Within HISS, L12 Mn3Ge (space group Pm-3m) (remark: doubtful; without LO-TO splitting) is found to have a top zone-centre optical mode of 224 cm^-1.

B3 aluminium arsenide was studied in LDA (VWN), where its computed band gap Eg equals 1.37 eV. As measured, it has a band gap of 2.16 eV (298 K).

B1 magnesium monoxide (+3.6% biaxial strain in the (110) plane, other dimensions held) was studied in rigid-ion Morse (force field), where its strain energy per atom equals 28.17 meV per atom and its average in-plane stress (σxx + σyy)/2 (tensile > 0) equals 12.06 GPa.

Ta2 W7 (space group #164) was studied in MACE-MPA-0 (machine-learned potential) (remark: without LO-TO splitting), where its top zone-centre optical mode equals 194 cm^-1.